compound; symmetry; system; method; remark; result
HfZrO4; Pc; Rh on Hf's site, an ordered alloy, in its lowest form at each charge; HSE; not checked against measurements; "E_f(strained) − E_f(unstrained) for q = -1 at E_F = E_VBM, hydrostatic ΔV/V_0 = -1.5% 20 meV; E_f(strained) − E_f(unstrained) for q = -1 at E_F = E_VBM, hydrostatic ΔV/V_0 = +1.5% -26 meV; ΔE_form (-2% biaxial strain, (001) plane, q = -1, E_F at VBM) -48 meV; ΔE_form (+2% biaxial strain, (001) plane, q = -1, E_F at VBM) -40 meV; strain-induced shift in formation energy for charge state q = -1 with E_F at the valence band maximum, uniaxial stress along [100], ε = -1% -7 meV; strain-induced shift in formation energy for charge state q = -1 with E_F at the valence band maximum, uniaxial stress along [100], ε = +1% -6 meV"
InGaZnO4; P2/m; interstitial O next to interstitial O, with its cations ordered, in its lowest form at each charge; HSE; "the pair may not be bound; not checked against measurements"; "E_f(strained) − E_f(unstrained) for q = +2 at E_F = E_VBM, hydrostatic ΔV/V_0 = -1.5% 421 meV; E_f(strained) − E_f(unstrained) for q = +2 at E_F = E_VBM, hydrostatic ΔV/V_0 = +1.5% -412 meV; ΔE_form (-2% biaxial strain, (001) plane, q = +2, E_F at VBM) 286 meV; ΔE_form (+2% biaxial strain, (001) plane, q = +2, E_F at VBM) -283 meV; strain-induced shift in formation energy for charge state q = +2 with E_F at the valence band maximum, uniaxial stress along [100], ε = -1% 21 meV; strain-induced shift in formation energy for charge state q = +2 with E_F at the valence band maximum, uniaxial stress along [100], ε = +1% -26 meV"
diamond cubic Si; -; Os_i defect, minimum-energy configuration at every charge state; HSE; -; "E_f(strained) − E_f(unstrained) for q = -1 at E_F = E_VBM, hydrostatic ΔV/V_0 = -1.5% -13 meV; E_f(strained) − E_f(unstrained) for q = -1 at E_F = E_VBM, hydrostatic ΔV/V_0 = +1.5% 14 meV"
diamond (C); -; C_i-H_i associate, minimum-energy configuration at every charge state; HSE; -; "E_f(strained) − E_f(unstrained) for q = -1 at E_F = E_VBM, hydrostatic ΔV/V_0 = -1.5% 569 meV; E_f(strained) − E_f(unstrained) for q = -1 at E_F = E_VBM, hydrostatic ΔV/V_0 = +1.5% -555 meV; ΔE_f at -2% biaxial strain in the (001) plane, lowest-energy defect orientation, q = -1, E_F = E_VBM 366 meV; ΔE_f at +2% biaxial strain in the (001) plane, lowest-energy defect orientation, q = -1, E_F = E_VBM -1942 meV; strain-induced shift in formation energy for the lowest-energy defect orientation, uniaxial stress along [110], -1% strain, q = -1, E_F = E_VBM 55 meV; strain-induced shift in formation energy for the lowest-energy defect orientation, uniaxial stress along [110], +1% strain, q = -1, E_F = E_VBM -513 meV"
4H-SiC; P63mc; Ta_Si defect, minimum-energy configuration at every charge state; HSE; not checked against measurements; "E_f(strained) − E_f(unstrained) for q = -1 at E_F = E_VBM, hydrostatic ΔV/V_0 = -1.5% 202 meV; E_f(strained) − E_f(unstrained) for q = -1 at E_F = E_VBM, hydrostatic ΔV/V_0 = +1.5% -197 meV; ΔE_form (+2% biaxial strain, (001) plane, q = -1, E_F at VBM) -762 meV; strain-induced shift in formation energy for the lowest-energy defect orientation, uniaxial stress along [100], +1% strain, q = -1, E_F = E_VBM -173 meV"
zinc-blende Si0.5Ge0.5; -; Rh_Si defect, atomically ordered alloy, global-minimum geometry for each charge state q; HSE; not checked against measurements; "E_f(strained) − E_f(unstrained) for q = +1 at E_F = E_VBM, hydrostatic ΔV/V_0 = -1.5% -10 meV; E_f(strained) − E_f(unstrained) for q = +1 at E_F = E_VBM, hydrostatic ΔV/V_0 = +1.5% 10 meV; ΔE_f at -2% biaxial strain in the (001) plane, lowest-energy defect orientation, q = +1, E_F = E_VBM 63 meV; ΔE_f at +2% biaxial strain in the (001) plane, lowest-energy defect orientation, q = +1, E_F = E_VBM 174 meV; strain-induced shift in formation energy for the lowest-energy defect orientation, uniaxial stress along [110], -1% strain, q = +1, E_F = E_VBM 65 meV; strain-induced shift in formation energy for the lowest-energy defect orientation, uniaxial stress along [110], +1% strain, q = +1, E_F = E_VBM 43 meV"
monoclinic Ga2O3; -; S_O defect, minimum-energy configuration at every charge state; HSE; not checked against measurements; "change in defect formation energy at -1.5% volumetric strain under hydrostatic deformation, charge state 0 191 meV; change in defect formation energy at +1.5% volumetric strain under hydrostatic deformation, charge state 0 -185 meV; change in defect formation energy at -2% biaxial strain in the (001) plane for charge state 0 237 meV; change in defect formation energy at +2% biaxial strain in the (001) plane for charge state 0 -221 meV; strain-induced shift in formation energy for charge state q = 0, uniaxial stress along [100], ε = -1% 5 meV; strain-induced shift in formation energy for charge state q = 0, uniaxial stress along [100], ε = +1% -5 meV"
low quartz (SiO2); -; F_O-Vac_Si associate, minimum-energy configuration at every charge state; HSE; "depends on the cell's size; not checked against measurements"; "E_f(strained) − E_f(unstrained) for q = -1 at E_F = E_VBM, hydrostatic ΔV/V_0 = -1.5% -7 meV; E_f(strained) − E_f(unstrained) for q = -1 at E_F = E_VBM, hydrostatic ΔV/V_0 = +1.5% 3 meV; ΔE_form (-2% biaxial strain, (001) plane, q = -1, E_F at VBM) 115 meV; strain-induced shift in formation energy for the lowest-energy defect orientation, uniaxial stress along [100], -1% strain, q = -1, E_F = E_VBM 9 meV; strain-induced shift in formation energy for the lowest-energy defect orientation, uniaxial stress along [100], +1% strain, q = -1, E_F = E_VBM -94 meV"
wurtzite GaN; P63mc; interstitial F, in its lowest form at each charge; HSE; not checked against measurements; "E_f(strained) − E_f(unstrained) for q = +1 at E_F = E_VBM, hydrostatic ΔV/V_0 = -1.5% 217 meV; E_f(strained) − E_f(unstrained) for q = +1 at E_F = E_VBM, hydrostatic ΔV/V_0 = +1.5% -210 meV; ΔE_form (-2% biaxial strain, (001) plane, q = +1, E_F at VBM) 201 meV; strain-induced shift in formation energy for the lowest-energy defect orientation, uniaxial stress along [100], -1% strain, q = +1, E_F = E_VBM 62 meV; strain-induced shift in formation energy for the lowest-energy defect orientation, uniaxial stress along [100], +1% strain, q = +1, E_F = E_VBM -11 meV"
zinc-blende GaAs; F-43m; O on As's site next to interstitial H, in its lowest form at each charge; HSE; -; "change in defect formation energy at -1.5% volumetric strain under hydrostatic deformation, charge state 0 -90 meV; change in defect formation energy at +1.5% volumetric strain under hydrostatic deformation, charge state 0 84 meV; change in defect formation energy at +2% biaxial strain in the (001) plane, most favorable orientation, charge state 0 101 meV; change in defect formation energy at -1% strain under uniaxial stress along [110] for charge state 0, most favorable orientation -98 meV; change in defect formation energy at +1% strain under uniaxial stress along [110] for charge state 0, most favorable orientation -37 meV"
fluorite-type CoSi2; Fm-3m; Si_Co defect; GGA-PBEsol; not checked against measurements; "change in defect formation energy at -1.5% volumetric strain under hydrostatic deformation 140 meV; change in defect formation energy at +1.5% volumetric strain under hydrostatic deformation -138 meV; formation energy relative to the unstrained crystal at -2% biaxial strain in the (001) plane 156 meV; formation energy relative to the unstrained crystal at +2% biaxial strain in the (001) plane -148 meV; change in defect formation energy at -1% strain under uniaxial stress along [100] 22 meV; change in defect formation energy at +1% strain under uniaxial stress along [100] -22 meV"
theta-Al2O3; -; Si_Al-H_i associate, minimum-energy configuration at every charge state; HSE; "the pair may not be bound; not checked against measurements"; "E_f(strained) − E_f(unstrained) for q = +2 at E_F = E_VBM, hydrostatic ΔV/V_0 = -1.5% 27 meV; E_f(strained) − E_f(unstrained) for q = +2 at E_F = E_VBM, hydrostatic ΔV/V_0 = +1.5% -31 meV; ΔE_form (-2% biaxial strain, (001) plane, q = +2, E_F at VBM) 124 meV; ΔE_form (+2% biaxial strain, (001) plane, q = +2, E_F at VBM) -112 meV; strain-induced shift in formation energy for charge state q = +2 with E_F at the valence band maximum, uniaxial stress along [100], ε = -1% 35 meV; strain-induced shift in formation energy for charge state q = +2 with E_F at the valence band maximum, uniaxial stress along [100], ε = +1% -37 meV"
monoclinic HfO2; -; Si_Hf-O_i associate, minimum-energy configuration at every charge state; HSE; "the supercell may bias an open shell's anisotropy; not checked against measurements"; "E_f(strained) − E_f(unstrained) for q = +1 at E_F = E_VBM, hydrostatic ΔV/V_0 = -1.5% 1 meV; E_f(strained) − E_f(unstrained) for q = +1 at E_F = E_VBM, hydrostatic ΔV/V_0 = +1.5% -16 meV; ΔE_form (-2% biaxial strain, (001) plane, q = +1, E_F at VBM) -360 meV; ΔE_form (+2% biaxial strain, (001) plane, q = +1, E_F at VBM) 180 meV; strain-induced shift in formation energy for charge state q = +1 with E_F at the valence band maximum, uniaxial stress along [100], ε = -1% -72 meV; strain-induced shift in formation energy for charge state q = +1 with E_F at the valence band maximum, uniaxial stress along [100], ε = +1% 71 meV"
monoclinic ZrO2; -; F_O-F_i associate, minimum-energy configuration at every charge state; HSE; not checked against measurements; "change in defect formation energy at -1.5% volumetric strain under hydrostatic deformation, charge state 0 9 meV; change in defect formation energy at +1.5% volumetric strain under hydrostatic deformation, charge state 0 -6 meV; change in defect formation energy at -2% biaxial strain in the (001) plane for charge state 0 -18 meV; change in defect formation energy at +2% biaxial strain in the (001) plane for charge state 0 -4 meV; strain-induced shift in formation energy for charge state q = 0, uniaxial stress along [100], ε = -1% -47 meV; strain-induced shift in formation energy for charge state q = 0, uniaxial stress along [100], ε = +1% 39 meV"
wurtzite AlN; P63mc; O_N-Zn_Al associate, minimum-energy configuration at every charge state; HSE; not checked against measurements; "change in defect formation energy at -1.5% volumetric strain under hydrostatic deformation, charge state 0 55 meV; change in defect formation energy at +1.5% volumetric strain under hydrostatic deformation, charge state 0 -56 meV; change in defect formation energy at -2% biaxial strain in the (001) plane for charge state 0 90 meV; change in defect formation energy at +2% biaxial strain in the (001) plane for charge state 0 -124 meV; change in defect formation energy at -1% strain under uniaxial stress along [100] for charge state 0, most favorable orientation 11 meV; change in defect formation energy at +1% strain under uniaxial stress along [100] for charge state 0, most favorable orientation -24 meV"
cubic Y2O3; Ia-3; F on O's site, in its lowest form at each charge; HSE; not checked against measurements; "E_f(strained) − E_f(unstrained) for q = -1 at E_F = E_VBM, hydrostatic ΔV/V_0 = -1.5% 86 meV; E_f(strained) − E_f(unstrained) for q = -1 at E_F = E_VBM, hydrostatic ΔV/V_0 = +1.5% -87 meV; ΔE_f at -2% biaxial strain in the (001) plane, lowest-energy defect orientation, q = -1, E_F = E_VBM 81 meV; ΔE_f at +2% biaxial strain in the (001) plane, lowest-energy defect orientation, q = -1, E_F = E_VBM -182 meV; strain-induced shift in formation energy for the lowest-energy defect orientation, uniaxial stress along [110], -1% strain, q = -1, E_F = E_VBM 9 meV; strain-induced shift in formation energy for the lowest-energy defect orientation, uniaxial stress along [110], +1% strain, q = -1, E_F = E_VBM -38 meV"
C54 TiSi2; Fddd; Ge on Si's site; GGA-PBEsol; not checked against measurements; "change in defect formation energy at -1.5% volumetric strain under hydrostatic deformation 36 meV; change in defect formation energy at +1.5% volumetric strain under hydrostatic deformation -35 meV; formation energy relative to the unstrained crystal at -2% biaxial strain in the (001) plane 87 meV; formation energy relative to the unstrained crystal at +2% biaxial strain in the (001) plane -80 meV; change in defect formation energy at -1% strain under uniaxial stress along [100] 20 meV; change in defect formation energy at +1% strain under uniaxial stress along [100] -19 meV"
beta-Si3N4; -; substitutional vanadium impurity at the silicon site, minimum-energy configuration at every charge state; HSE; not checked against measurements; "E_f(strained) − E_f(unstrained) for q = +1 at E_F = E_VBM, hydrostatic ΔV/V_0 = -1.5% 89 meV; E_f(strained) − E_f(unstrained) for q = +1 at E_F = E_VBM, hydrostatic ΔV/V_0 = +1.5% -88 meV; ΔE_form (-2% biaxial strain, (001) plane, q = +1, E_F at VBM) 131 meV; ΔE_form (+2% biaxial strain, (001) plane, q = +1, E_F at VBM) -173 meV; strain-induced shift in formation energy for the lowest-energy defect orientation, uniaxial stress along [100], -1% strain, q = +1, E_F = E_VBM 12 meV; strain-induced shift in formation energy for the lowest-energy defect orientation, uniaxial stress along [100], +1% strain, q = +1, E_F = E_VBM -37 meV"
zinc-blende InP; F-43m; As on In's site, in its lowest form at each charge; HSE; -; "E_f(strained) − E_f(unstrained) for q = +1 at E_F = E_VBM, hydrostatic ΔV/V_0 = -1.5% -20 meV; E_f(strained) − E_f(unstrained) for q = +1 at E_F = E_VBM, hydrostatic ΔV/V_0 = +1.5% 18 meV; ΔE_form (-2% biaxial strain, (001) plane, q = +1, E_F at VBM) 40 meV; ΔE_form (+2% biaxial strain, (001) plane, q = +1, E_F at VBM) 141 meV; strain-induced shift in formation energy for charge state q = +1 with E_F at the valence band maximum, uniaxial stress along [110], ε = -1% 41 meV; strain-induced shift in formation energy for charge state q = +1 with E_F at the valence band maximum, uniaxial stress along [110], ε = +1% 33 meV"
khatyrkite (CuAl2); -; Re_Al defect; GGA-PBEsol; not checked against measurements; "change in defect formation energy at -1.5% volumetric strain under hydrostatic deformation -56 meV; change in defect formation energy at +1.5% volumetric strain under hydrostatic deformation 56 meV; formation energy relative to the unstrained crystal at -2% biaxial strain in the (001) plane 9 meV; formation energy relative to the unstrained crystal at +2% biaxial strain in the (001) plane -67 meV; change in defect formation energy at -1% strain under uniaxial stress along [100] -2 meV; change in defect formation energy at +1% strain under uniaxial stress along [100] -11 meV"
face-centered cubic Rh; -; Pd_Rh defect; GGA-PBEsol; this method missed its lab check; "change in defect formation energy at -1.5% volumetric strain under hydrostatic deformation 28 meV; change in defect formation energy at +1.5% volumetric strain under hydrostatic deformation -28 meV; formation energy relative to the unstrained crystal at -2% biaxial strain in the (111) plane 47 meV; formation energy relative to the unstrained crystal at +2% biaxial strain in the (111) plane -62 meV; change in defect formation energy at -1% strain under uniaxial stress along [100] 6 meV; change in defect formation energy at +1% strain under uniaxial stress along [100] -8 meV"
sinoite (Si2N2O); -; B_Si-H_i associate, minimum-energy configuration at every charge state; HSE; "the supercell may bias an open shell's anisotropy; not checked against measurements"; "E_f(strained) − E_f(unstrained) for q = +1 at E_F = E_VBM, hydrostatic ΔV/V_0 = -1.5% -163 meV; ΔE_form (-2% biaxial strain, (001) plane, q = +1, E_F at VBM) -473 meV; strain-induced shift in formation energy for charge state q = +1 with E_F at the valence band maximum, uniaxial stress along [100], ε = -1% -92 meV"
rutile GeO2; -; Mo_Ge defect, minimum-energy configuration at every charge state; HSE; "the supercell may bias an open shell's anisotropy; not checked against measurements"; "E_f(strained) − E_f(unstrained) for q = +1 at E_F = E_VBM, hydrostatic ΔV/V_0 = -1.5% 120 meV; E_f(strained) − E_f(unstrained) for q = +1 at E_F = E_VBM, hydrostatic ΔV/V_0 = +1.5% -113 meV; ΔE_form (-2% biaxial strain, (001) plane, q = +1, E_F at VBM) 108 meV; ΔE_form (+2% biaxial strain, (001) plane, q = +1, E_F at VBM) -88 meV; strain-induced shift in formation energy for charge state q = +1 with E_F at the valence band maximum, uniaxial stress along [100], ε = -1% 7 meV; strain-induced shift in formation energy for charge state q = +1 with E_F at the valence band maximum, uniaxial stress along [100], ε = +1% -20 meV"
MgO; Fm-3m; Ge on Mg's site, in its lowest form at each charge; HSE; not checked against measurements; "E_f(strained) − E_f(unstrained) for q = +2 at E_F = E_VBM, hydrostatic ΔV/V_0 = -1.5% 20 meV; E_f(strained) − E_f(unstrained) for q = +2 at E_F = E_VBM, hydrostatic ΔV/V_0 = +1.5% -20 meV; ΔE_form (-2% biaxial strain, (001) plane, q = +2, E_F at VBM) 122 meV; ΔE_form (+2% biaxial strain, (001) plane, q = +2, E_F at VBM) 2 meV; strain-induced shift in formation energy for charge state q = +2 with E_F at the valence band maximum, uniaxial stress along [110], ε = -1% 73 meV; strain-induced shift in formation energy for charge state q = +2 with E_F at the valence band maximum, uniaxial stress along [110], ε = +1% 81 meV"